First-principles data

PBEsol on HSE06 geometries gives aluminum on the zirconium site next to hafnium on the zirconium site in monoclinic ZrO2 (charge 0, spin 1/2, about C1 symmetry, nucleus: Zr with 7 O at 2.03 to 2.33 Å, 2.33 Å from the atom with the most spin) (remark: a lower, rearranged state exists; the isotropic part is numerically unsure by about 3 MHz; the isotropic part lacks core polarization) an a_iso(⁹¹Zr) of 7.38 MHz.